Simulation summary

| compound | space group | functional | remark | formation enthalpy [eV atom⁻¹] |
|---|---|---|---|---|
| Na2LaScSeS3 | Pm | DFT-r2SCAN | - | -2.0 |
| MgHgI₂ | P6₃/mmc | DFT-PBEsol | - | -0.8 |
| MgZn5Se4Te2 | P3m1 | PBEsol+D3 | - | -0.5 |
| ZrRuZn₂ | P4/mmm | DFT-HSE06 | doubtful: it includes the strain energy of another functional's geometry | -0.3 |
| ScNi₄Sb | F4̄3m | DFT (LDA) | - | -0.4 |
| CoRh4Al5 | P4/m | mBEEF | doubtful: it includes the strain energy of another functional's geometry | -1.2 |
| InGaAlSb2As | Cc | DFT (LDA) | doubtful: it includes the strain energy of another functional's geometry | -0.2 |
| Pb₂ScNbO₆ (lead scandium niobate) | P4/mmm | DFT-r2SCAN | - | -2.5 |